tetragonal Zr4N5H (130) surface in I4, no. 79
functional: PET-MAD, on structures that it relaxed and DFT didn't
remark: on (130), N next to Zr, H to N
NH3 dissociation final-state energy E_FS (adjacent fragments, ML potential energies and geometries): -1.22 eV